DFT results

1. B6N5As [R32]: GFN1-xTB (tight binding) lowest Γ-point phonon frequency excluding acoustic modes (imaginary reported as negative) -200.3 1/cm
2. RuSi2 [Fm-3m], on the lattice of CoSi2: PBE lowest Γ-point phonon frequency excluding acoustic modes (imaginary reported as negative) 374.3 1/cm
3. ordered GaTe₀.₅Se₀.₅ [P6̄m2, #187]: PBEsol+D3 lowest Γ-point phonon frequency excluding acoustic modes (imaginary reported as negative) 21.86 1/cm
4. InAl3C3 [P-6m2]: PET-MAD-S 1.6 (machine-learned potential) lowest Γ-point phonon frequency excluding acoustic modes (imaginary reported as negative) 92.93 1/cm
5. Sc2RuAlO6 [I4/m]: MACE-MPA-0 (machine-learned potential) lowest Γ-point phonon frequency excluding acoustic modes (imaginary reported as negative) -318.8 1/cm
6. double perovskite Cs2AgSbCl6 [Fm-3m]: PBE lowest Γ-point phonon frequency excluding acoustic modes (imaginary reported as negative) 17.37 1/cm, mean electronic dielectric constant ε_∞ 4.322, n_∞ (orientational average) 2.079, extraordinary minus ordinary refractive index 0.000
7. PtIrSi [F-43m]: PET-OMat-S (machine-learned potential) lowest Γ-point phonon frequency excluding acoustic modes (imaginary reported as negative) 175.1 1/cm
8. AlBAs₂ [R3m, #160]: PW91 lowest Γ-point phonon frequency excluding acoustic modes (imaginary reported as negative) 90.26 1/cm